At the HSE level, a single Sn atom adsorbed on suspended single-layer black phosphorus (remark: such values missed their lab check) shows a transition level ε(+/0) measured from the VBM of 0.69 eV, a transition level ε(+/0) measured down from the CBM of 0.91 eV, a Fermi-level position of the +1/0 charge-state transition, with the vacuum level as zero of -4.77 eV, a transition level ε(0/-) measured from the VBM of 1.92 eV, a transition level ε(0/-) measured down from the CBM of -0.32 eV and a Fermi-level position of the 0/-1 charge-state transition, with the vacuum level as zero of -3.54 eV.
According to r²SCAN-D4//ωB97X-D3(BJ), the gas-phase ligand exchange Cu(iPr-amd) + SiH2Cl2 → CuH + SiHCl2N(C(CH3)(NCH(CH3)2))(CH(CH3)2) (iPr-amd: N,N'-diisopropylacetamidinate) (remark: not checked against measurements; the saddle lies below the separated products) has a 298 K activation enthalpy for the singlet channel measured from the separated-reactant asymptote of -39.5 kJ/mol.
At the harmonic transition-state theory on r²SCAN+rVV10//rev-vdW-DF2 level, the splitting of surface-bound SiBr$_3$N(CH$_3$)$_2$ into surface-bound SiBr$_2$N(CH$_3$)$_2$ and one bromine adatom on the silicon/titanium-terminated (131) face of C54 TiSi$_2$ (a-axis shortest, c-axis longest) (remark: the same calculation in rev-vdW-DF2 missed its lab check on barriers; no saddle was found on the path) shows a base-10 logarithm of the forward reaction rate constant in s⁻¹ at 200 °C of 11.8, a base-10 logarithm of the forward reaction rate constant in s⁻¹ at 300 °C of 11.9, a base-10 logarithm of the forward reaction rate constant in s⁻¹ at 400 °C of 12.1 and a log10 of the reaction probability per gas-surface collision at 300 °C of 0.0.
According to HSE06-D3(BJ) on r²SCAN+rVV10 geometries, an antiparallel bilayer of GaSe-type InS on SnSe2 in AbC BaaB stacking (sites lettered from the bottom, anions in capitals, strained to a common lattice) (remark: not checked against measurements) has an electrostatic potential step Δφ across the slab (vacuum above minus below) of -18.4 mV.
According to rev-vdW-DF2, an ordered monolayer of the carboxylic acid C12H25NO2 (R-COOH → RCOO* + H*, R = 11-aminoundecyl, H* on a surface anion) on clean wurtzite ZnO(10-10) (remark: not checked against measurements; a small difference, which magnifies errors) has a reaction energy ΔE$_r$ per molecule inserted into the monolayer (from 2.98 to 3.98 molecules/nm², negative if downhill) of -2.1 eV and a reaction energy ΔE$_r$ per molecule inserted into the monolayer (from 3.98 to 4.47 molecules/nm², negative if downhill) of -2.7 eV.
According to r²SCAN on HSE06 geometries, Sr$_\text{Hf}$–Ta$_\text{Hf}$ in orthorhombic Hf1 O2 [Pca2$_1$, no. 29] (charge 0, spin 1/2, about C1 symmetry, nucleus: O with 3 Hf at 2.03 to 2.14 Å, 4.55 Å from the atom with the most spin) (remark: this charge is never the stable one; the electron may be partly the host's own) has a ¹⁷O C$_Q$ of 1.43 MHz and a ∫(ρ↑ − ρ↓) dV over the atom's Voronoi cell of 0.023 electrons.
At the r²SCAN+rVV10 level, the band of the Si-H stretch of SiH bonded to three Si (4 modes per cell) at the reacting site after the step GeCl4(g) → GeCl3* + Cl* (at two bonded surface atoms (bare Si and bare Si)) on otherwise H-covered Si(110) (1.3 nm² cell) (remark: the product may have lower forms) shows an intensity-weighted band center in the harmonic approximation of 2188 cm-1, an anharmonic vibrational frequency in the Morse approximation of 2110 cm-1 and a vibrational wavenumber in the harmonic approximation with hydrogen exchanged for deuterium of 1573 cm-1.
According to PBE0-D3(BJ)//ωB97X-D3(BJ), the gas-phase protolysis Si(CH3)(OH)3 + H2O → Si(OH)4 + CH4 (remark: the same calculation in ωB97M-V missed its lab check on activation energies) has a 298 K activation enthalpy for the singlet channel measured from the separated-reactant asymptote of 144.5 kJ/mol.
At the optB88-vdW//rev-vdW-DF2 level, the CHCHCCH(O)CH$_2$CH$_2$CC* + O* → CCHCCH(O)CH$_2$CH$_2$CC* + OH* step on the (100) surface of Ir (remark: the same calculation in rev-vdW-DF2 missed its lab check) shows an E$_{act}$ vs. separately adsorbed reactants of 0.93 eV.
According to DD-PBE0 + transition-state theory with r²SCAN prefactors, the O$_2$ interstitial in melt-quenched amorphous InGaZnO$_4$ (quench rate: 270 K/ps) (mean over sites beside voids) (remark: a learned potential made the glass; not checked against measurements; it may sooner change its charge at most sites; a lower hop is often missed; one hop doesn't show how mobile it is) has a common logarithm of the O$_2$ jump rate over the lowest barrier, per second, 100 °C, charge state 0 of -9.8, a common logarithm of the O$_2$ jump rate over the lowest barrier, per second, 250 °C, charge state 0 of -3.6 and a common logarithm of the O$_2$ jump rate over the lowest barrier, per second, 400 °C, charge state 0 of -0.2.
At the ωB97M-V/SMD//B3LYP-D4 level, the reaction of HF$_2$⁻ with SiF$_3$-CH$_2$NH$_2$ in water that breaks the Si-C bond (cluster model of an as-made or post-plasma low-k film) (3 further explicit waters, etchant at 1 mol/L, associative path) (remark: this method missed its lab check; the change with temperature is unreliable) shows a maximum Gibbs energy rise from the reactants or any minimum to a later transition state at 80 °C of 122.5 kJ/mol and a log10 of the per-bond transition state theory rate in s⁻¹ at 80 °C in 1 M etchant of -5.3.
At the RPBE on r²SCAN+rVV10 geometries level, a shorted capacitor of wurtzite Al0.67Sc0.33N (0001) between Mo(110) electrodes (8 cation planes thick, ordered alloy with zigzag chains of the rarer cation, bcc Mo strained to fit the film, abrupt single-domain model, with 1 N removed and 1 O added for each outermost cation at its top interface, polarized toward the top interface) (remark: not checked against measurements) shows a ΔΦ$_{Bn}$ (top interface, vs. stoichiometric interface) of -0.50 eV.
At the DD-r²SCAN level, Cl$_\text{O}$–Ge$_\text{Al}$ in sapphire (Al$_2$O$_3$) (in its lowest form at each charge) (remark: not checked against measurements) shows a transition level ε(0/-) measured from the VBM of 8.11 eV, a dε(0/-1)/dP, referenced to the VBM of 21 meV/GPa and a pressure dependence of the (0/-1) level depth below E$_C$, d(E$_C$ − E$_T$)/dP of 29 meV/GPa.
According to LAK on r²SCAN geometries, C-substituted InAlP$_2$ (P-4m2, 6.25% of Al atoms replaced, dopant density 6.8×10²⁰ cm⁻³) (ordered alloy, periodic array of neutral dopants, at the undoped r2SCAN lattice, site symmetry m, no spin-orbit coupling) (remark: not checked against measurements; another form is close in energy, and other methods may prefer it) has a theoretical average energy of the spin-minority C p gap state, referenced to the valence-band maximum of 1.57 eV, a theoretical onset of the minority-spin C p-derived gap state above the VBM of 1.52 eV, a theoretical top of the minority-spin C p impurity band in the band gap, measured from the valence band maximum of 1.63 eV, an occupation of the minority-spin C p level in the band gap of 0.0 % and a minority-spin C p gap-level weight on C of 35 %.
At the r²SCAN+rVV10 level, a shorted capacitor of wurtzite Al0.86B0.14N (0001) between W-ended WN(0001) electrodes (8 cation planes thick, ordered alloy with zigzag chains of the rarer cation, NiAs-type WN strained to fit the film, single domain) (remark: not checked against measurements; the electrode is strained by up to 5.5%; an interface reacted) shows a normal component of the zero-field polarization for the geometry of the film's central layers, measured from the centrosymmetric layered hexagonal structure of 139.6 μC/cm², a D-field in the middle of the film of 140.3 μC/cm² and an out-of-plane strain at the film center relative to bulk with the same in-plane lattice parameters of 0.2 %.
According to r²SCAN+rVV10, a free-standing (111) slab of cubic (Fm-3m) ZrO$_2$ with 5 cation layers (with 1 HF taken up on each face per 45 Å² cell) (remark: not checked against measurements; the film left that phase as it relaxed, and what it became depends on the search; sensitive to the arrangement of H) has an abs. face-to-face vacuum-level offset of 0.00 eV.
At the HSE06 ΔSCF on r²SCAN+rVV10 geometries level, a surface Si atom (bonded to 3 O, and to O of the adsorbate; 0.5 Å below the adsorbate-free surface's top heavy atom) beside reacted acetic acid (turned into C2H5O2 (with H from the slab, on Si)) on α-cristobalite SiO$_2$(101) with surface Si-H at 4.9 per square nanometre (coverage 0.61 per nm²) (remark: its lab check passed, but had no case like this; other products may be lower) shows a Si 2p3/2 binding energy (referenced to the vacuum level of the adsorbate-free surface, calibrated to one measured line) of 108.17 eV and a XPS chemical shift of Si 2p3/2 from the substrate component of -0.18 eV.
At the HSE06 on r²SCAN geometries level, a Ga atom (neighbours O at 1.86, 1.97, 2.04 and 2.09 Å; H at 1.60 Å; nearest metal Zn at 2.91 Å; 1.6 Å from the defect) at an O vacancy holding two H (charge 0; as two H on metals; the missing O was bonded to 2 Ga and 2 Zn; nearest metals Zn at 1.7 Å, Ga at 2.0 Å, Ga at 2.2 Å, Zn at 2.4 Å and Zn at 3.5 Å) in amorphous oxide of Ga and Zn in the atomic ratio 2:1 (remark: such values missed their lab check; a learned potential made the glass) shows a gallium-71 quadrupolar coupling C_Q of -18.5 MHz and a η (EFG) of 0.76.
At the HSE06-D3(BJ)//r²SCAN+rVV10 level, the ligand transfer F* + TiBr4 → Br* + TiFBr3, which hands Br to a top Ga atom (originally bonded to 3 F and 2 O) on fluorinated β-Ga$_2$O$_3$(010) with 11.6×10¹⁴ F/cm² (1.37 nm² cell) (remark: not checked against measurements; the surface is metastable, as it has a lower form) shows an adsorption energy of the reactant in the initial state, negative when bound of -1.62 eV, a ΔE (separated reactants → separated products) of -0.87 eV, a reaction energy from the separated reactants to the adsorbed products, before desorption of -1.48 eV and a reaction energy of the product desorption step of 0.61 eV.
At the RPBE//rev-vdW-DF2 level, Al(dmap)(CH$_3$)* → Al(CH$_3$)* + dmap* on the Al-terminated Ni$_2$Al$_3$(10-11) surface (dmap: 1-dimethylamino-2-propoxide) (remark: this method puts whole depositions too far uphill) shows an energy of reaction with all species adsorbed separately of -0.26 eV.
According to r²SCAN, iron interstitial migration in tetragonal Hf1 O4 Si1 [I4$_1$/amd, no. 141] (path: the lowest for long-range travel along one line, charge 0) (remark: the supercell may bias an open shell's anisotropy; not checked against measurements) has a strain derivative of the migration barrier for biaxial strain in the (001) plane (tensile positive) of -38 meV/%, a minimum strain derivative of the migration barrier over orientations, uniaxial stress along [100] (tensile strain positive) of -26 meV/% and a largest (most positive) strain coefficient of the migration energy among orientations, under uniaxial tension along [100] of -11 meV/%.
At the rev-vdW-DF2 level, the band of the bend of CH bonded to two C and Ru (mixed with the C-C stretch of CH2 bonded to two C; the 7th highest in wavenumber of 7 such; 3 modes per cell) at the reacting site after the step Ru(chd)(CO)3 → Ru(chd)(CO)2* + CO (chd = 1,3-cyclohexadiene) on β-Si$_3$N$_4$(0001) with NH$_2$ and NH coverages of 6.0 and 6.0 nm⁻² (1.5 nm² cell) (remark: such values missed their lab check in r2SCAN+rVV10; the product may have lower forms) shows an intensity-weighted band center in the harmonic approximation of 830 cm-1.
At the r²SCAN with HSE06 band edges level, Ag on Al's site in YAG (Y3Al5O12) [Ia-3d] (on the 16a site with 6 O neighbours at a mean 1.92 Å, with the pure elements as reservoirs) (remark: not checked against measurements) shows a formation energy for E$_F$ in the middle of the band gap of 9.35 eV and an energetically most favorable charge state, Fermi level halfway between VBM and CBM of -1 e.
At the RPBE level, a single Cr adatom on TiN(111), with a full layer of O in the places of the next N (remark: the same calculation in r2SCAN+rVV10 missed its lab check on metal adatoms; an idealized termination) shows an adsorption energy relative to the free atom (negative = bound) of -1.821 eV.
According to r²SCAN + harmonic transition-state theory, a Ga dangling bond (backed by two As and one O) near the interface of Al2O3 on cation-terminated In0.5Ga0.5As(001) (0.5 Å into the In0.5Ga0.5As from interface 2, the lower cation-terminated (001) face of In0.5Ga0.5As against Al2O3, total charge -1, reaction: Ga-H → bare Ga + H in a nearby bond) (remark: one path at one site in one model; the bonds that change differ from those named; only H's modes are counted; no tunnelling; not checked against measurements) has a k$_H$/k$_D$ for the forward reaction at 125 °C of 2.2, a k$_H$/k$_D$ for the forward reaction at 400 °C of 1.7, a hydrogen/deuterium rate ratio of the back reaction at 125 °C of 2.3 and a hydrogen/deuterium rate ratio of the back reaction at 400 °C of 1.8.
According to CCSD(T)//ωB97X-D3(BJ), the gas-phase ion-pair formation e⁻ + GaMe2(SiMe3) → GaMe2⁺ + SiMe3⁻ + e⁻ (remark: not checked against measurements) has a 0 K thermochemical limit for the reaction of 8.04 eV.
According to r²SCAN, an In dangling bond (backed by two P and one O) near the interface of Al2O3 on In-terminated InP(001) (0.4 Å into the InP from interface 2, the lower cation-terminated (001) face of InP against Al2O3, total charge 0, reaction: In-H + H2O → In-OH + H2) (remark: one path at one site in one model; an end point may not be fully relaxed; the path dips below its start; not checked against measurements) has a forward activation energy of 0.79 eV and an energy of reaction (final minus initial state) of -0.44 eV.
At the r²SCAN ΔSCF on r²SCAN+rVV10 geometries level, a Mg atom (in C5H5Mg; bonded to 5 C, and to 2 O of the surface) of the adsorbed product of the step O-H* + MgCp2 → O-Mg(C5H5)* + CpH on dimerized Ge(100) (2×1) fully covered by OH/H pairs, one per dimer, with the OH groups in line along one side of the row (coverage 0.78 per nm²) (remark: not checked against measurements; the product may have lower forms) shows a Mg 2p3/2 binding energy shift with respect to the Mg atom bonded to 10 C in MgCp2 vapour of -1.57 eV, an initial-state part of the Mg 2p3/2 shift (relative to Mg bonded to 10 C in gaseous MgCp2) of -0.44 eV and a final-state (screening) part of the Mg 2p3/2 shift (relative to Mg bonded to 10 C in gaseous MgCp2) of -1.13 eV.
At the r²SCAN+rVV10 level, a 6-layer stack of MoS2 in AbA BcB CaC AbA CaC BcB stacking (sites lettered from the bottom, anions in capitals) (remark: not checked against measurements) shows an atom-averaged electrostatic potential of layer 5 minus that of layer 4 (counting from the bottom) of 54.5 mV, an areal density of electrons transferred upward from layer 4 to layer 5 of -1.77 ×10¹² cm⁻², an atom-averaged electrostatic potential of layer 6 minus that of layer 5 (counting from the bottom) of 46.6 mV and an areal density of electrons transferred upward from layer 5 to layer 6 of -1.67 ×10¹² cm⁻².
According to r²SCAN on HSE06 geometries, Li$_\text{Al}$–O$_\text{N}$ in wurtzite AlN (charge +1, spin 1, about Cs symmetry, nucleus: Al with 4 N at 1.87 to 1.92 Å, 1.92 Å from the atom with the most spin, mean of 2 alike) (remark: the isotropic part lacks core polarization) has an isotropic component of the aluminum-27 hyperfine interaction of -11.9 MHz and a b(²⁷Al) = (A$_∥$ − A$_{iso}$)/2 of 0.83 MHz.
According to r²SCAN, Cr_Ru at the (111) intrinsic stacking fault in cubic Ru [Fm-3m, no. 225] (remark: this method missed its lab check) has a change in fault energy per 1% of sites, estimated for a dilute random solid solution of 0.4 mJ/m².
According to r²SCAN-D4//ωB97X-D3(BJ), the protonolysis reaction RuCl4 + HN(CH3)2 → Ru(N(CH3)2)Cl3 + HCl in the gas phase (remark: the same calculation in ωB97M-V missed its lab check on transition metals' reaction enthalpies; a ground state's spin is unsure) has a ΔH of reaction at 298 K of -38.7 kJ/mol.